Calculated properties

tetragonal Mn2Cr2V7Ta in I4mm
functional: PET-OMat-S (machine-learned potential)
bulk elastic modulus: 201 GPa

cubic TaBaO3 in Pm-3m
functional: HSE06 hybrid DFT
bulk elastic modulus: 198 GPa